Compound, Symmetry, Case, Theory, Result
InLiRb₂P₂, Ibam, -, r2SCAN+rVV10, DOS effective mass m_d* of the conduction band 0.22 mₑ; electron effective density of states (Nc) at room temperature 2.6e+18 cm^-3; energy separation to the next conduction band 0.04 eV; effective mass of a hole (m*_h) 0.91 mₑ; m_h* (DOS) 1.2 mₑ; effective density of states for holes at room temperature 3.2e+19 cm^-3
Sn₄ZnPt₃Sr₂, P4̄m2, Mössbauer hyperfine parameters of 119Sn, DFT (r2SCAN), mean isomer shift δ with respect to CaSnO₃ or SnO₂ 1.73 mm/s